First-principles data

amorphous InGaZnO4, Zn atom (neighbours O at 1.91, 1.93, 1.97 and 2.09 Å; nearest metal Ga at 3.06 Å; 4.44 Å from the defect) at an O vacancy holding one H (charge 0; as H on metal; the missing O was bonded to 2 Ga and 1 Zn; nearest metals Ga at 1.9 Å, Zn at 2.5 Å, Ga at 2.9 Å, Ga at 3.0 Å and In at 3.6 Å) / HSE06 on r²SCAN geometries (remark: a learned potential made the glass; this form is never the stable one in HSE06) / net s spin on the atom (in its PAW sphere): 0.002 electrons / net p spin on the atom (in its PAW sphere): 0.002 electrons / net d spin on the atom (in its PAW sphere): 0.001 electrons
CaGa2Al2 (space group I4/mmm), r2SCAN structure / HSE06 / mean Fermi velocity: 9.10 ×10⁵ m/s
adsorbed C2H4 on hydroxylated alpha-Al2O3(0001), 15.3 bridging OH/nm², molecular adsorption, coverage 0.73 nm⁻² / rev-vdW-DF2//r²SCAN+rVV10 (remark: not checked against measurements) / adsorption energy (negative if bound): -0.28 eV
aqueous cleavage of the Ga-N bond of [Ga(OH)3-NH2]⁻ (a cluster model of GaN in an alkali) by H2O2 (keeping its O-O bond), plus 3 explicit H2O, etchant conc. 1 M, route beginning with attachment of the incoming group to the metal / LC-ωPBE-D3(BJ)/SMD//B3LYP-D4 (remark: this method missed its lab check; the change with temperature is unreliable; the metal has fewer neighbors than in many solids, so may react far more easily than its film; the metal may hold too few waters; ωB97M-V's barriers on metals are below measured ones) / log10 of the Eyring rate per bond in s⁻¹ (80 °C, 1 mol/L of etchant): 8.4